| compound | space group | case | theory | remark | result |
|---|---|---|---|---|---|
| cubic Y2O3 | Ia-3 | Zr on Y's site next to a vacancy of O, charge +1, on the Y site with 6 O at 2.25 to 2.33 Å, atom: O with 1 Zr at 2.08 Å and 3 Y at 2.33 to 2.39 Å, 2.1 Å from the defect | r2SCAN ΔSCF | such values missed their lab check | O 1s core-electron binding energy shift (ΔCEBE) relative to the pristine lattice 0.55 eV; O 1s initial-state CLS vs. defect-free bulk 0.69 eV; final-state term of the O 1s CLS (referenced to the defect-free bulk) -0.14 eV |
| N-incorporated SiO2 on the polar surfaces of 4H-SiC | - | O atom (bonded to 2 Si at 1.63 Å with an angle of 122°; 4.3 Å from the defect's centre; 3.1 Å into the amorphous SiO2 from the interface at the Si face (0001) of 4H-SiC) at an O vacancy (charge 0; 5.4 Å into the amorphous SiO2 from the interface at the C face (000-1) of 4H-SiC) in a stack | r2SCAN ΔSCF on HSE06 geometries | atoms' shifts narrowly missed their lab check; one small model of the interface | O 1s BE shift vs. the same atom without the defect -0.06 eV |
| amorphous InGaZnO_x (In/Ga/Zn molar ratio 1/2/1) | - | O atom (neighbours Zn at 1.96 Å (which has 4 O), Ga at 1.97 Å (5 O), Ga at 1.97 Å (5 O); 2.56 Å from the defect) at an O vacancy holding one H (charge +1; as H on metal; the missing O was bonded to 1 In and 2 Zn; nearest metals Zn at 1.9 Å, In at 1.9 Å, Zn at 1.9 Å, Ga at 3.5 Å and Ga at 3.7 Å) | r2SCAN ΔSCF | not checked against measurements; a learned potential made the glass; includes a lasting rearrangement of the glass; without the cell's charged background, about 0.2 eV higher per unit of positive charge | ΔBE(O 1s) relative to the O mean in the defect-free film -0.03 eV |
| a-Al2O3/bixbyite In2O3(001) | - | O atom (bonded to 1 Mg at 2.10 Å and 3 In at 2.10 to 2.23 Å; bonded to the added Mg; 2.4 Å into the bixbyite In2O3 from the interface) at Mg on In's site with added H (charge 0; 3.8 Å into the bixbyite In2O3 from the interface) in a stack | PBEsol ΔSCF on HSE06 geometries | atoms' shifts narrowly missed their lab check; one small model of the interface | O 1s BE shift vs. the same atom without the defect -0.27 eV; O 1s ΔBE, initial-state part (with defect minus without, same atom) -0.41 eV; O 1s chemical shift due to final-state effects, relative to the same atom in the defect-free system 0.14 eV |
| amorphous Ga2O3 (a-Ga2O3) | - | O atom (neighbours Ga at 1.81 Å (which has 4 O), Ga at 1.86 Å (5 O), Ga at 2.15 Å (5 O)), defect-free quenched configuration #6 | r2SCAN ΔSCF | not checked against measurements; a learned potential made the glass | ΔBE(O 1s) relative to the O mean in the defect-free film -0.63 eV |
| amorphous InGaZnO_x (In/Ga/Zn molar ratio 5/1/3) | - | O atom (neighbours Zn at 1.98 Å (which has 4 O), In at 2.19 Å (5 O), In at 2.30 Å (4 O), In at 2.34 Å (6 O); 3.65 Å from the defect) at an O vacancy (charge 0; the missing O was bonded to 2 In and 2 Zn; nearest metals Zn at 1.5 Å, In at 1.9 Å, In at 2.0 Å, Zn at 2.9 Å and Zn at 3.5 Å) | LAK ΔSCF on r2SCAN geometries | not checked against measurements; a learned potential made the glass; the structure isn't a minimum in HSE06 | ΔBE(O 1s) relative to the O mean in the defect-free film -0.23 eV |
| nitrided SiO2 on Si(110) | - | O atom (bonded to 2 Si at 1.62 Å with an angle of 128°; 3.1 Å from the defect's centre; 2.1 Å into the amorphous SiO2 from the interface) at an N dangling bond (backed by two Si) with O in place of the N (charge 0; 0.1 Å into the amorphous SiO2 from the interface) in a stack | HSE06 ΔSCF | atoms' shifts narrowly missed their lab check; one small model of the interface | O 1s binding energy shift relative to the average inside the defect-free amorphous SiO2 -0.31 eV |
| bixbyite In2O3 | Ia-3 | molybdenum atom occupying an indium lattice site paired with a carbon atom occupying an oxygen lattice site (Mo_In–C_O), charge +3, on the In site with 6 O at 2.18 Å, atom: O with 1 C at 1.34 Å and 2 In at 2.19 to 2.45 Å, 1.3 Å from the defect | r2SCAN ΔSCF | such values missed their lab check; less sure, as charge may have moved towards the hole | O 1s core-electron binding energy shift (ΔCEBE) relative to the pristine lattice 3.35 eV; final-state term of the O 1s CLS (referenced to the defect-free bulk) 0.11 eV |
| a-Ta2O5 with OH coverage of 4.7 nm⁻² | - | O atom (in C6H17HfN2O; bonded to H and Hf; accepting 2 H bonds from O) of the adsorbed product of the step O-Hf(NEtMe)3* + H2O → O-Hf(NEtMe)2(OH)* + HNEtMe (earlier: Hf(NEtMe)4 binds at O-H and loses NEtMe as HNEtMe), coverage 0.79 × 10¹⁴ cm⁻² | r2SCAN ΔSCF on r2SCAN+rVV10 geometries | not checked against measurements; one small patch, and a learned potential made the glass; the surface is metastable, as it has a lower form; the product may have lower forms | O 1s binding energy shift relative to O bonded to 2 H in gas-phase H2O -3.74 eV; initial-state component of the O 1s binding energy shift with respect to O coordinated by 2 H atoms in gaseous H2O -0.65 eV; core-hole screening part of the O 1s CLS relative to O coordinated to 2 H in an isolated H2O molecule -3.09 eV |
| HfO2 on SiO2/Si(110) | - | O atom (bonded to 1 H at 0.97 Å and 3 Hf at 2.19 to 2.37 Å; bonded to the added H; 1.1 Å into the amorphous HfO2 from the SiO2/HfO2 interface nearest the channel's lower face) at interstitial H (charge +1; 1.2 Å into the amorphous HfO2 from the SiO2/HfO2 interface nearest the channel's lower face) in a stack | r2SCAN ΔSCF on HSE06 geometries | atoms' shifts narrowly missed their lab check; one small model of the interface; a final state kept from drawing electrons into an empty level | O 1s BE shift vs. the same atom without the defect 2.60 eV |
| orthorhombic Hf0.5Zr0.5O2(100) on amorphous SiO2 | - | O atom (bonded to 1 Si at 1.60 Å and 1 Hf at 2.05 Å with an angle of 99°; 4.5 Å from the defect's centre; 0.9 Å into the amorphous SiO2 from the interface) at an O vacancy (charge -2; 0.4 Å into the orthorhombic Hf0.5Zr0.5O2 from the interface) in a stack | PBEsol ΔSCF on HSE06 geometries | atoms' shifts narrowly missed their lab check; one small model of the interface; the alloy is an ordered stand-in | O 1s BE shift vs. the same atom without the defect -0.52 eV; O 1s ΔBE, initial-state part (with defect minus without, same atom) -0.54 eV; O 1s chemical shift due to final-state effects, relative to the same atom in the defect-free system 0.02 eV |
| amorphous SiO2 on amorphous InGaZnO4 | - | O atom (bonded to 1 Ga at 1.84 Å, 1 Zn at 2.16 Å and 2 In at 2.22 to 2.44 Å; 2.8 Å from the defect's centre; 3.8 Å into the amorphous InGaZnO4 from the interface) at interstitial O (charge -2; 3.6 Å into the amorphous InGaZnO4 from the interface) in a stack | HSE06 ΔSCF | atoms' shifts narrowly missed their lab check; one small model of the interface; includes a wider rearrangement of the stack | O 1s binding energy shift relative to the average inside the defect-free amorphous InGaZnO4 -0.49 eV |
| amorphous SiO2 with an amorphous HfO2 overlayer | - | O atom (bonded to 1 Si at 1.59 Å and 1 Hf at 2.08 Å with an angle of 131°; 2.5 Å from the defect's centre; 0.5 Å into the amorphous SiO2 from the interface) at interstitial H (charge -1; 0.4 Å into the amorphous SiO2 from the interface) in a stack | HSE06 ΔSCF | atoms' shifts narrowly missed their lab check; one small model of the interface; includes a wider rearrangement of the stack | O 1s BE shift vs. the same atom without the defect -0.15 eV |
| monoclinic HfO2 | P21/c | Sc on Hf's site next to a vacancy of O, charge +1, on the O site with 3 Hf at 2.04 to 2.14 Å, atom: O with 2 Hf at 2.00 to 2.10 Å and 1 Sc at 2.14 Å, 2.1 Å from the defect | HSE06 ΔSCF on r2SCAN geometries | such values missed their lab check | O 1s BE shift referenced to the same crystallographic site in the pristine host 0.21 eV; O 1s BE shift referenced to the mean over O sites in the pristine host -0.05 eV |
| amorphous InGaZnO_x (In/Ga/Zn molar ratio 1/4/1) | - | O atom (neighbours Ga at 1.86 Å (which has 5 O), Ga at 1.86 Å (3 O); 3.15 Å from the defect) at an O vacancy (charge 0; the missing O was bonded to 3 Ga; nearest metals Ga at 1.5 Å, Ga at 1.7 Å, Ga at 2.5 Å, Ga at 3.3 Å and Ga at 3.5 Å) | HSE06 ΔSCF on r2SCAN geometries | not checked against measurements; a learned potential made the glass | ΔBE(O 1s) relative to the O mean in the defect-free film -0.62 eV |
| rock-salt MgO | - | boron atom occupying a magnesium lattice site paired with a boron atom occupying a magnesium lattice site (B_Mg–B_Mg), charge 0, atom: O with 1 B at 1.49 Å and 4 Mg at 1.98 to 2.29 Å, 1.5 Å from the defect | HSE06 ΔSCF on r2SCAN geometries | such values missed their lab check | O 1s core-electron binding energy shift (ΔCEBE) relative to the pristine lattice 0.67 eV |
| α-Al2O3 (0001) (hydroxylated, bridging OH: 15.3 nm⁻²) | - | O atom (in C4FeO4; bonded to C; 3.8 Å above the adsorbate-free surface's top heavy atom; one of 2 alike) of the adsorbed product of the step Fe(CO)5 → Fe(CO)4* + CO, coverage 0.73 × 10¹⁴ cm⁻² | r2SCAN ΔSCF on r2SCAN+rVV10 geometries | not checked against measurements; the product may have lower forms; less sure, as electrons probably drifted into a level that the hole pulls down | core-level O 1s binding-energy shift relative to O bonded to C in gaseous Fe(CO)5, a mean over 5 such atoms -2.65 eV; final-state (screening) contribution to the O 1s binding-energy shift relative to O bonded to C in gaseous Fe(CO)5, averaged over 5 such atoms -0.90 eV |
| Si(100)-(2×1), with one OH and one H on each dimer, and every OH on the same side of the row | - | O atom (in a molecule with no bond to the surface; bonded to C; accepting 2 H bonds from O) of intact adsorbed acetone, coverage 0.85 per nm² | PBEsol ΔSCF on r2SCAN+rVV10 geometries | not checked against measurements; the surface is metastable, as it has a lower form; at best metastable, as a reacted form is lower; less sure, as electrons probably drifted into a level that the hole pulls down; a charge-transfer final state, so the main line may lie higher | core-level O 1s binding-energy shift (relative to O bonded to C in gaseous acetone) -0.71 eV |
| amorphous Al2O3 on amorphous InGa3Zn2O8 | - | O atom (bonded to 1 Al at 1.77 Å, 1 Ga at 1.88 Å and 1 Zn at 1.99 Å; bonded to the added Al; 1.5 Å into the amorphous InGa3Zn2O8 from the interface) at Al on Ga's site (charge 0; 2.1 Å into the amorphous InGa3Zn2O8 from the interface) in a stack | PBEsol ΔSCF on HSE06 geometries | atoms' shifts narrowly missed their lab check; one small model of the interface | O 1s binding energy shift relative to the average inside the defect-free amorphous InGa3Zn2O8 -0.33 eV; initial-state component of the O 1s binding-energy shift, referenced to the average peak position inside the pristine a-InGa3Zn2O8 -0.76 eV; O 1s CLS, screening part (ref. mean line inside defect-free a-InGa3Zn2O8) 0.43 eV |
| amorphous indium gallium oxide with an atomic In:Ga ratio of 3:1 | - | O atom (neighbours In at 2.05 Å (which has 5 O), In at 2.09 Å (5 O), In at 2.19 Å (5 O); 2.44 Å from the defect) at interstitial H (charge -1; as H on metal; nearest metals In at 1.8 Å, In at 1.9 Å, In at 2.9 Å, In at 3.2 Å and In at 3.3 Å) | r2SCAN ΔSCF | not checked against measurements; a learned potential made the glass; usually not the lowest form at this charge; without the cell's charged background, about 0.2 eV higher per unit of positive charge | ΔBE(O 1s) relative to the O mean in the defect-free film -0.76 eV |
| amorphous indium zinc oxide with an atomic In:Zn ratio of 1:5 | - | O atom (neighbours Zn at 1.94 Å (which has 4 O), Zn at 2.04 Å (4 O), Zn at 2.05 Å (5 O), In at 2.06 Å (5 O)), defect-free quenched configuration #4 | HSE06 ΔSCF on r2SCAN geometries | not checked against measurements; a learned potential made the glass | ΔBE(O 1s) relative to the O mean in the defect-free film 0.09 eV |
| amorphous indium zinc oxide with an atomic In:Zn ratio of 5:1 | - | O atom (neighbours Zn at 1.91 Å (which has 4 O), Zn at 1.94 Å (5 O), In at 2.07 Å (5 O), In at 2.34 Å (6 O)), defect-free quenched configuration #5 | r2SCAN ΔSCF | not checked against measurements; a learned potential made the glass | ΔBE(O 1s) relative to the O mean in the defect-free film 0.12 eV |
| amorphous InGaZnO_x (In/Ga/Zn molar ratio 5/1/6) | - | O atom (neighbours Ga at 1.87 Å (which has 4 O), Zn at 2.01 Å (4 O), Zn at 2.01 Å (3 O), Zn at 2.02 Å (4 O); 2.73 Å from the defect) at interstitial H (charge -1; as H on metal; nearest metals Zn at 1.6 Å, In at 2.6 Å, Zn at 2.7 Å, Ga at 3.1 Å and Zn at 3.1 Å) | LAK ΔSCF on r2SCAN geometries | not checked against measurements; a learned potential made the glass; usually not the lowest form at this charge; includes a lasting rearrangement of the glass; without the cell's charged background, about 0.2 eV higher per unit of positive charge | ΔBE(O 1s) relative to the O mean in the defect-free film 0.65 eV |
| clean GaN(10-10) | - | O atom (bonded to C) of intact adsorbed CO, coverage 1.01 × 10¹⁴ cm⁻² | r2SCAN ΔSCF on r2SCAN+rVV10 geometries | not checked against measurements | ΔBE(O 1s) vs. O bonded to C in CO(g) -6.74 eV; initial-state contribution to the O 1s core-level shift relative to O bonded to C in gas-phase CO -2.70 eV; final-state component ΔE_final of the O 1s shift from O bonded to C in CO gas -4.04 eV |
| GaN(0001)–Al2O3 interface structure | - | O atom (bonded to 3 Al at 1.77 to 1.99 Å; 2.5 Å from the defect's centre; 4.2 Å into the amorphous Al2O3 from the interface at the N face (000-1) of GaN) at interstitial H (charge -1; 4.2 Å into the amorphous Al2O3 from the interface at the Ga face (0001) of GaN) in a stack | PBEsol ΔSCF on HSE06 geometries | atoms' shifts narrowly missed their lab check; one small model of the interface; the glass has partly ordered | O 1s binding energy shift relative to the average inside the defect-free amorphous Al2O3 -1.01 eV; initial-state component of the O 1s binding-energy shift, referenced to the average peak position inside the pristine a-Al2O3 -0.80 eV; O 1s CLS, screening part (ref. mean line inside defect-free a-Al2O3) -0.21 eV |
| pristine (101) facet of anatase TiO2 | - | O atom (bonded to C, and to Ti of the surface) of intact adsorbed EtCOOH, coverage 0.86 × 10¹⁴ cm⁻² | HSE06 ΔSCF on r2SCAN+rVV10 geometries | not checked against measurements | EB(O 1s) minus EB of O bonded to C in gaseous EtCOOH -0.16 eV |
| amorphous In-Zn oxide (In:Zn = 2:1) | - | O atom (neighbours Zn at 1.97 Å (which has 4 O), Zn at 2.02 Å (5 O), In at 2.13 Å (6 O), In at 2.17 Å (6 O)), defect-free, quenched sample 5 | HSE06 ΔSCF on r2SCAN geometries | not checked against measurements; a learned potential made the glass | ΔBE(O 1s) relative to the O mean in the defect-free film 0.21 eV |
| amorphous InGaZnO_x (In/Ga/Zn molar ratio 10/1/1) | - | O atom (neighbours Ga at 1.84 Å (which has 4 O), Zn at 1.91 Å (4 O), In at 2.13 Å (5 O), In at 2.51 Å (6 O); 2.54 Å from the defect) at an O vacancy with one H 2.5 Å away (charge -1; as H on metal; the missing O was bonded to 2 In and 1 Ga; the metals nearest to the vacant site are In at 1.4 Å, Ga at 1.6 Å, In at 2.2 Å, In at 3.2 Å and In at 3.5 Å) | HSE06 ΔSCF on r2SCAN geometries | not checked against measurements; a learned potential made the glass; metals trap two of the electrons, and in HSE06 such forms are almost never as stable as charge +1; without the cell's charged background, about 0.2 eV higher per unit of positive charge | ΔBE(O 1s) relative to the O mean in the defect-free film 0.18 eV |
| bare (0001)-oriented slab of hexagonal La2O3 | - | surface O atom (bonded to 4 La; 0.9 Å below the adsorbate-free surface's top heavy atom) beside reacted HCl (split into Cl (on La) and H (on O)), coverage 0.83 × 10¹⁴ cm⁻² | PBEsol ΔSCF on r2SCAN+rVV10 geometries | its lab check passed, but had no case like this; the substrate's O line converged slowly; other products may be lower; a little less sure, as it converged slowly | O 1s core-level shift with respect to the substrate line -0.12 eV |
| pristine Rh(111) | - | O atom (bonded to W, and to Rh of the surface) of intact adsorbed WOCl4, coverage 1.01 × 10¹⁴ cm⁻² | r2SCAN ΔSCF on r2SCAN+rVV10 geometries | not checked against measurements; partly dissociated, with a bond stretched by over 18%; at best metastable, as a reacted form is lower | ΔBE(O 1s) vs. O bonded to W in WOCl4(g) (adsorbate-free surface work function Φ added) -3.18 eV; O 1s BE shift, initial-state part (adsorbate-free surface WF added, reference: O bonded to W in gas-phase WOCl4) -0.47 eV; electronic relaxation part of the work-function-corrected oxygen 1s XPS shift vs. O attached to W in WOCl4 vapour (Φ of the adsorbate-free surface added) -2.71 eV |
| amorphous InGaZnO_x (In/Ga/Zn molar ratio 2/3/1) | - | O atom (neighbours Zn at 1.93 Å (which has 4 O), Ga at 2.01 Å (5 O), Ga at 2.09 Å (5 O), In at 2.16 Å (5 O); 2.53 Å from the defect) at an O vacancy holding one H (charge +1; as H on metal; the missing O was bonded to 2 In, 1 Ga and 1 Zn; nearest metals Ga at 2.1 Å, In at 2.2 Å, Zn at 2.3 Å, In at 2.9 Å and Ga at 3.5 Å) | r2SCAN ΔSCF | not checked against measurements; a learned potential made the glass; without the cell's charged background, about 0.2 eV higher per unit of positive charge | ΔBE(O 1s) relative to the O mean in the defect-free film 0.29 eV |
| amorphous InGaZnO4 with an amorphous Al2O3 overlayer | - | O atom (bonded to 1 Al at 1.81 Å and 2 Ga at 1.88 to 1.94 Å; 4.5 Å from the defect's centre; 0.1 Å into the amorphous Al2O3 from the interface) at an O vacancy (charge +2; 0.2 Å into the amorphous InGaZnO4 from the interface) in a stack | HSE06 ΔSCF | atoms' shifts narrowly missed their lab check; one small model of the interface; includes a wider rearrangement of the stack; not converged with the cell's size | O 1s binding energy shift relative to the average inside the defect-free amorphous Al2O3 0.73 eV |